HfMoN2 (#187) by PET-OMat-S (machine-learned potential) => cell volume per atom 12.6 Å3/atom
MgFe3O2F6 (#14) by PBE+U => theoretical gap between occupied and unoccupied bands at the sampled k-points (may overestimate the band gap, reported as 0 below 0.1 eV) 2.21 eV
LiCaMg2 (#123), ε_biax = +2.4% in the (001) plane by PBE+D3(BJ) (remark: doubtful) => strain energy per atom 4.355 meV per atom
CoZnOS (#156), ε_biax = -2.4% in the (0001) plane by DFT (PBEsol) => density of electronic states g(E) within roughly 0.2 eV on either side of the Fermi level 0.604 states/eV per atom, average electron speed at the Fermi level 1.739 10⁵ m/s, spin polarisation near the Fermi level -74.55 %, largest atomic spin magnetic moment 2.368 μB, strain energy per atom 8.369 meV per atom, half-trace of the in-plane stress tensor (compression negative) -3.868 GPa
CdMg3O4 (#115) by DFT-LDA (remark: doubtful) => m_h* (harmonic average over directions) 1.114 m₀
ZrSSe, isolated sheet by r2SCAN meta-GGA (remark: doubtful) => E_vac − E_VBM 6.20 eV
cubic Laves phase SrPd2 (#227) by DFT (PBEsol) => formation enthalpy -0.62 eV per atom
AlCu (#123), ε_biax = -2% in the (110) plane by DFT (PBEsol) => theoretical band-gap energy 0.00 eV [observed: unstrained AlCu (body-centered orthorhombic): band gap = 0 eV (metallic, no gap)]
tetragonal BiOBr, under uniaxial strain of -0.75% in the [100] direction by r2SCAN+D4 => m_e* 0.36 m₀
Y2GaInN4 (R3m) by MACE-MPA-0+D3(BJ) (machine-learned potential) (remark: doubtful: the cell is unstable against strain in DFT) => C44 52.33 GPa, VRH Poisson's ratio 0.342, aggregate compressional wave velocity V_P 5.947 km/s, transverse acoustic velocity v_T in polycrystalline form 2.917 km/s, θ_D from elastic constants 417.1 K
CdZn2Te3 (#8), Cm ordering, 39% unlike pairs by Stillinger-Weber (force field) => cell volume per atom 30.1 Å3/atom
rhombohedral Bi2Se3 (#166) by PET-OMat-S+D3(BJ) (machine-learned potential) => C44 20.86 GPa, VRH Poisson's ratio 0.284